Compound, Symmetry, System, Functional, Result
OZn, -, "oxygen–zinc divacancy, charge +1, spin 1/2, about C1 symmetry, nucleus: Zn with 4 O at 1.93 to 1.99 Å, 1.99 Å from the atom with the most spin", PBEsol on HSE06 geometries, quadrupole coupling eQVzz/h of ⁶⁷Zn 9.58 MHz; net spin on the atom (in its Voronoi cell) 0.014 electrons
monoclinic GaInO4Zn, No. 10, "tin substitutional on indium complexed with a zinc antisite on the gallium site, Ga and Zn ordered in rows, charge +1, spin 1/2, on the In site with 6 O at a mean 2.19 Å, about Cs symmetry, nucleus: Zn with 4 O at 1.97 Å, part of the defect, 2.52 Å from the atom with the most spin", hybrid DFT (HSE06), quadrupole coupling eQVzz/h of ⁶⁷Zn 7.90 MHz; field-gradient asymmetry η 0.83; net spin on the atom (in its Voronoi cell) 0.007 electrons; net s spin on the atom (in its PAW sphere) -0.005 electrons; net p spin on the atom (in its PAW sphere) -0.006 electrons; net d spin on the atom (in its PAW sphere) 0.018 electrons
diamond cubic Si, Fd-3m, "Zn on Si's site next to interstitial O, charge -1, spin 1/2, about Cs symmetry, nucleus: Zn with 4 Si at 2.34 to 2.48 Å, part of the defect, 2.48 Å from the atom with the most spin", DD-PBE0 on HSE06 geometries, quadrupole coupling eQVzz/h of ⁶⁷Zn 41.0 MHz; net spin on the atom (in its Voronoi cell) 0.134 electrons